DFT results

- amorphous In-Ga-Zn-O (In:Ga:Zn = 5:1:6), hydroxyl's O at interstitial H (charge +1): r²SCAN ΔSCF (remark: a learned potential made the glass; some sites include a lasting rearrangement of the glass) O 1s binding energy shift scatter (1σ, 16 sites) 0.35 eV